Q: What does MACE-MPA-0 (machine-learned potential) give for a neutral missing Au atom (VAu) (next to 3 As) in ordered SrAuP0.5As0.5 (space group P-6m2) (24-atom cell, from the pure elements)?
A: The formation energy E_f is 0.6 eV.

Task: estimate the HSE06 result for a neutral Fe vacancy in Sr3FeN3 (space group P63/m) (28-atom cell, from the pure elements) (remark: doubtful: it includes the strain energy of another functional's geometry).
Answer: formation energy E_f 4.2 eV

Task: estimate the SCAN result for a neutral missing O atom (VO) (next to 1 Hf and 2 Sn) in HfSnO4 (space group I-4m2) (30-atom cell, from the pure elements) (remark: doubtful: it includes the strain energy of another functional's geometry).
Answer: formation energy E_f 4.9 eV

Q: What does TM give for neutral antisite Mg on the Ti sublattice (MgTi) in Mg2Ti3AlS8 (space group R-3m) (28-atom cell, from the pure elements) (remark: doubtful: it includes the strain energy of another functional's geometry)?
A: The formation energy E_f is 0.0 eV.

Q: What does r2SCAN give for a neutral missing Zn atom (VZn) in Rb2ZnGe (space group Cmcm) (32-atom cell, from the pure elements)?
A: The formation energy E_f is 1.8 eV.

Task: estimate the r2SCAN result for a neutral missing Pd atom (VPd) in Ca6Pd2Ge (space group P31m) (27-atom cell, from the pure elements) (remark: doubtful: it includes the strain energy of another functional's geometry).
Answer: formation energy E_f 1.5 eV

Task: estimate the r2SCAN result for a neutral missing In atom (VIn) (next to 4 P) in ordered In0.4Ga0.6P0.8As0.2 (space group Cm) (30-atom cell, from the pure elements).
Answer: formation energy E_f 4.4 eV

Task: estimate the r2SCAN result for a neutral missing Fe atom (VFe) (next to 11 Fe and 3 Sn) in Fe5Sn (space group P-3m1) (36-atom cell, Sn-rich) (remark: doubtful: it includes the strain energy of another functional's geometry).
Answer: formation energy E_f 1.0 eV

Q: What does HSE06 give for neutral antisite Al on the As sublattice (AlAs) (site 2 of 4) in Al7P3As4 (space group R3m) (56-atom cell, from the pure elements) (remark: doubtful: it includes the strain energy of another functional's geometry)?
A: The formation energy E_f is 4.1 eV.

Task: estimate the r2SCAN result for neutral antisite Na on the Sb sublattice (NaSb) in NaBa3SbO6 (space group R-3c) (44-atom cell, from the pure elements).
Answer: formation energy E_f 8.5 eV

Q: What does HSE06 give for a neutral O interstitial (O_i) in Zr5TiN6 (space group P-3m1) (36-atom cell, from the pure elements) (remark: doubtful: it includes the strain energy of another functional's geometry)?
A: The formation energy E_f is -0.5 eV.

Q: What does PET-OMat-S (machine-learned potential) give for a neutral Ag self-interstitial (Ag_i) in AgCr4AlS8 (space group F-43m) (28-atom cell, from the pure elements) (remark: not the ground state)?
A: The formation energy E_f is 2.1 eV.